Simulation summary

Q: What does r2SCAN give for the Cl_Cu + O_i defect complex in Cu in Fm-3m, #225 (supercell of 108 sites, pair distance 3.53 Å, 1 shared host neighbour, O with 6 neighbouring Cu) (remark: not checked against measurements)?
A: The binding energy of the complex (positive if association is favoured) is 0.063 eV.